Simulation summary

NEVPT2 predicts that CdAg2GeS4 (#82) has a Co²⁺ ⁴A_2 → ⁴T_1(F) transition energy of 0.84 eV and a ⁴T1(P) crystal-field transition energy of divalent cobalt of 2.36 eV.